orthorhombic Mn2Pt5Sn (Pbam); DFT-r2SCAN; net magnetic moment μ: 0.0 Bohr magnetons per atom
La2Rh3AgAs4 (P-4m2); DFT-r2SCAN; ρλ along the worst axis: 39.1 ×10⁻¹⁶ Ω m²
rhombohedral In3CrS6 (R3); DFT-r2SCAN; largest local spin moment inside an integration sphere: 2.75 μB
triclinic C20H17N3O3 (P1); r2SCAN+rVV10; B0: 14 GPa
tetragonal Sc3ZrPt4 (I4/mmm); DFT-r2SCAN; mean atomic volume: 18 Å3/atom
orthorhombic LaMn2CmO6 (Pmc21); r2SCAN+U; valence band effective density of states Nv at 300 K: 1.1e+20 per cm³; splitting between the top valence band and the next same-spin band: 0.55 eV; energy separation between the spin-up and spin-down valence-band maxima: 1.08 eV
orthorhombic Ce2PuN3 (Immm); DFT-r2SCAN; density of states at the Fermi energy including spin-orbit interaction: 0.62 per eV per atom
Rb3Au3Cl8 (C2/c); r2SCAN+rVV10; E_above_hull: 0.0 meV atom⁻¹; cohesive energy (E_coh): 3.03 eV per atom; ρ: 4.88 g cm⁻³; formation enthalpy with spin-orbit coupling: -1.284 eV per atom